AlB3N3As (space group R3m); HISS+SOC; calculated electronic band gap: 0.00 eV